the Pd-Ni-Sn compound PdNiSn2 (space group P-3m1) was studied in DFT (r2SCAN), where its bulk modulus B equals 121 GPa. TaGe3 (space group I4/mmm) was studied in SevenNet-l3i5 (machine-learned potential), where its mean atomic volume equals 17.4 Å³/atom. ordered Mg0.5Zn0.5O (space group P-6m2) ((0001) in-plane biaxial strain of +1%) was studied in DFT-LDA, where its strain energy per atom equals 1.676 meV atom⁻¹ and its average in-plane stress (σ_xx + σ_yy)/2 (tensile > 0) equals 2.485 GPa. Within DFT (r2SCAN), shandite Ni3Sn2S2 is found to have a formation energy of -0.40 eV per atom.